We ran CAM-B3LYP on a neutral vacant Te site (Va(Te)) (next to 5 Pb and 1 Sn) in Pb3SnTe4 in Cmmm, #65 (supercell size: 32 atoms) and found that its calculated max. energy gap near E_F is 2.422 eV and its calculated energy separation between the highest filled and lowest empty states is 2.422 eV.